Simulation summary

compound; symmetry; case; functional; remark; result
Ge3SiO8; C2; +3% uniaxial strain along [100], other dimensions held; PBE; doubtful; hole mass (harmonic mean over directions) 2.946 m_e
MgGe2SiO5; P3m1; -; rVV10; doubtful: the gap is so narrow that the bands may be inverted; hole mass (harmonic mean over directions) 1.732 m_e
K6NbPSe8; R3; -; PBEsol; -; hole mass (harmonic mean over directions) 1.198 m_e
Na2H2AsI; Pm; -; PBE; doubtful; hole mass (harmonic mean over directions) 1.099 m_e
Mg3GeO4; Cm; -; vdW-DF; doubtful; hole mass (harmonic mean over directions) 2.027 m_e
MoSSe; -; sheet, +3% biaxial strain in its plane; rSCAN; -; "hole mass (harmonic mean over directions) 1.805 m_e; energy relative to the unstrained cell 25.26 meV/atom; mean in-plane stress, positive in tension 4.257 N/m"
Y2Pd2SiTe; R3m; -; PBEsol; doubtful: the gap is so narrow that the bands may be inverted; hole mass (harmonic mean over directions) 0.220 m_e
In3GaAl2N6; P3m1; -3% uniaxial strain along [0001]; PBEsol; -; "hole mass (harmonic mean over directions) 0.399 m_e; energy relative to the unstrained cell 8.759 meV/atom; uniaxial stress, positive in tension -6.754 GPa"